First-principles data

Within r2SCAN+rVV10, a freestanding (100)-oriented ZrO₂ thin film 6 cation layers thick, cut from the ferroelectric orthorhombic Pca2_1 phase (polarization along c, 1×2 supercell, unpassivated, 1 Hf on Zr sites per 51 Å², in the central layers) (remark: not checked against measurements; the doped film is only metastable) is found to have a mean effective coordination number of Hf of 6.5, a mean bond length of Hf of 2.122 Å, a mean Bader charge of Hf of 2.66 e and a mean change in the bond vectors far from the dopants of 0.00 Å.